{"formula": "Ta4NbVN6", "sg": "P-6", "case": "1 + 1 superlattice", "xc": "SevenNet-0 (machine-learned potential)", "C44 [GPa]": 86.13}
{"formula": "rhombohedral Ni₂SeS", "sg": "R3m", "case": "1/1 SL", "xc": "PET-OMat-S (machine-learned potential)", "C44 [GPa]": 44.84, "Poisson's ratio (Hill)": 0.306, "vL (polycrystal) [km s⁻¹]": 5.250, "shear sound speed (polycrystalline) [km s⁻¹]": 2.775, "Debye temperature derived from elastic moduli [K]": 375.3}
{"formula": "rhombohedral tantalum hafnium vanadium carbide (TaHfVC₂)", "sg": "R3m", "xc": "MACE-MPA-0 (machine-learned potential)", "C44 [GPa]": 65.80, "max. Γ phonon freq. (computed cell) [cm^-1]": 602.9, "Poisson's ratio (Hill)": 0.311, "vL (polycrystal) [km s⁻¹]": 5.504, "shear sound speed (polycrystalline) [km s⁻¹]": 2.883, "Debye temperature derived from elastic moduli [K]": 413.0}
{"formula": "hexagonal MnFe₂Co intermetallic", "sg": "P6̄m2", "xc": "PET-OMat-S (machine-learned potential)", "C44 [GPa]": 111.0}
{"formula": "trigonal In₂Al₂PNSb₂", "sg": "P3m1", "case": "1/1 SL", "xc": "MACE-MPA-0 (machine-learned potential)", "C44 [GPa]": 19.23, "Poisson's ratio (Hill)": 0.341, "vL (polycrystal) [km s⁻¹]": 4.343, "shear sound speed (polycrystalline) [km s⁻¹]": 2.132, "Debye temperature derived from elastic moduli [K]": 242.4}
{"formula": "tetragonal Ni₄Co intermetallic", "sg": "I4/m", "xc": "MEAM (force field)", "C44 [GPa]": 127.2, "max. Γ phonon freq. (computed cell) [cm^-1]": 307.0, "Poisson's ratio (Hill)": 0.294, "vL (polycrystal) [km s⁻¹]": 5.977, "shear sound speed (polycrystalline) [km s⁻¹]": 3.227, "Debye temperature derived from elastic moduli [K]": 482.5}
{"formula": "rhombohedral Zn₂AlInP₂S₂", "sg": "R3m", "case": "1/1 SL", "xc": "SevenNet-l3i5 (machine-learned potential)", "C44 [GPa]": 23.53}
{"formula": "trigonal Hg₄TeSSe₂", "sg": "P3m1", "case": "1/1 SL", "xc": "DFT (PBE)", "remark": "doubtful", "C44 [GPa]": 10.87, "Poisson's ratio (Hill)": 0.371, "vL (polycrystal) [km s⁻¹]": 2.749, "shear sound speed (polycrystalline) [km s⁻¹]": 1.246, "Debye temperature derived from elastic moduli [K]": 132.3}
{"formula": "rhombohedral cobalt nickel germanide (CoNiGe₄)", "sg": "R3̄m", "xc": "MACE-MPA-0 (machine-learned potential)", "C44 [GPa]": 43.81, "max. Γ phonon freq. (computed cell) [cm^-1]": 211.9, "Poisson's ratio (Hill)": 0.352, "vL (polycrystal) [km s⁻¹]": 4.953, "shear sound speed (polycrystalline) [km s⁻¹]": 2.370, "Debye temperature derived from elastic moduli [K]": 318.0}
{"formula": "tetragonal In₂PAs", "sg": "P4̄m2", "xc": "PBEsol+D3(BJ)", "C44 [GPa]": 38.81, "Poisson's ratio (Hill)": 0.302, "calculated Vickers hardness (empirical relation) [GPa]": 4.407, "vL (polycrystal) [km s⁻¹]": 4.422, "shear sound speed (polycrystalline) [km s⁻¹]": 2.357, "Debye temperature derived from elastic moduli [K]": 262.9}
{"formula": "Janus SnSSe", "sg": "P3m1", "xc": "PBEsol+D3(BJ)", "C44 [GPa]": 15.27, "Poisson's ratio (Hill)": 0.268}
{"formula": "tetragonal TaSiC₂", "sg": "I4̄2d", "xc": "PET-OMAD-S (machine-learned potential)", "C44 [GPa]": 82.39, "max. Γ phonon freq. (computed cell) [cm^-1]": 736.6}
{"formula": "tetragonal Al₄P₂AsSb", "sg": "I4̄", "xc": "GFN1-xTB (tight binding)", "C44 [GPa]": 43.74, "max. Γ phonon freq. (computed cell) [cm^-1]": 415.4, "Poisson's ratio (Hill)": 0.307, "calculated Vickers hardness (empirical relation) [GPa]": 4.751, "vL (polycrystal) [km s⁻¹]": 5.734, "shear sound speed (polycrystalline) [km s⁻¹]": 3.024}
{"formula": "tetragonal Y₃Ge₂F", "sg": "P4̄m2", "xc": "PET-MAD-S 1.6 (machine-learned potential)", "C44 [GPa]": 15.13, "max. Γ phonon freq. (computed cell) [cm^-1]": 310.2}
{"formula": "trigonal PtNiCu intermetallic", "sg": "P3m1", "xc": "EAM (force field)", "C44 [GPa]": 47.09, "max. Γ phonon freq. (computed cell) [cm^-1]": 264.8}
{"formula": "rhombohedral zinc hafnium oxide (ZnHfO₃)", "sg": "R3̄c", "xc": "MACE-MPA-0 (machine-learned potential)", "C44 [GPa]": 92.18, "max. Γ phonon freq. (computed cell) [cm^-1]": 723.2, "Poisson's ratio (Hill)": 0.299, "vL (polycrystal) [km s⁻¹]": 6.134, "shear sound speed (polycrystalline) [km s⁻¹]": 3.287, "Debye temperature derived from elastic moduli [K]": 476.5}
{"formula": "rhombohedral Mo₂S₂TeSe", "sg": "R3m", "case": "1/1 SL", "xc": "PET-OMat-S+D3(BJ) (machine-learned potential)", "C44 [GPa]": 20.51, "Poisson's ratio (Hill)": 0.240}
{"formula": "HfZrNbN3", "sg": "P3m1", "xc": "PET-OMat-S (machine-learned potential)", "C44 [GPa]": 172.0, "max. Γ phonon freq. (computed cell) [cm^-1]": 519.2, "Poisson's ratio (Hill)": 0.296, "vL (polycrystal) [km s⁻¹]": 6.564, "shear sound speed (polycrystalline) [km s⁻¹]": 3.536, "Debye temperature derived from elastic moduli [K]": 519.0}
{"formula": "hexagonal hafnium titanium zirconium nitride (HfTiZr₂N₄)", "sg": "P6̄m2", "case": "1/1 SL", "xc": "PET-OMAD-S (machine-learned potential)", "C44 [GPa]": 125.7, "Poisson's ratio (Hill)": 0.253, "vL (polycrystal) [km s⁻¹]": 7.054, "shear sound speed (polycrystalline) [km s⁻¹]": 4.055, "Debye temperature derived from elastic moduli [K]": 602.3}
{"formula": "rhombohedral hafnium zirconium hydride (HfZrH₄)", "sg": "R3̄m", "xc": "PET-MAD-S 1.6 (machine-learned potential)", "C44 [GPa]": 23.48, "Poisson's ratio (Hill)": 0.388, "vL (polycrystal) [km s⁻¹]": 4.054, "shear sound speed (polycrystalline) [km s⁻¹]": 1.732, "Debye temperature derived from elastic moduli [K]": 280.2}
{"formula": "trigonal sodium lithium aluminum sulfide (NaLiAl₂S₄)", "sg": "P3m1", "case": "1/1 SL", "xc": "SevenNet-l3i5 (machine-learned potential)", "C44 [GPa]": 9.84}
{"formula": "trigonal yttrium indium aluminum nitride (YInAlN₃)", "sg": "P3m1", "xc": "SevenNet-0 (machine-learned potential)", "C44 [GPa]": 82.70, "max. Γ phonon freq. (computed cell) [cm^-1]": 570.0, "Poisson's ratio (Hill)": 0.330, "vL (polycrystal) [km s⁻¹]": 6.632, "shear sound speed (polycrystalline) [km s⁻¹]": 3.338, "Debye temperature derived from elastic moduli [K]": 485.1}
{"formula": "Yb2RbTlS2Se2", "sg": "R3m", "case": "1 + 1 superlattice", "xc": "MACE-MPA-0 (machine-learned potential)", "C44 [GPa]": 7.96}
{"formula": "hexagonal titanium tantalum nitride (TiTaN₂)", "sg": "P6̄m2", "xc": "PET-MAD-S 1.6 (machine-learned potential)", "C44 [GPa]": 180.1, "max. Γ phonon freq. (computed cell) [cm^-1]": 697.2, "Poisson's ratio (Hill)": 0.203, "vL (polycrystal) [km s⁻¹]": 7.119, "shear sound speed (polycrystalline) [km s⁻¹]": 4.344, "Debye temperature derived from elastic moduli [K]": 662.2}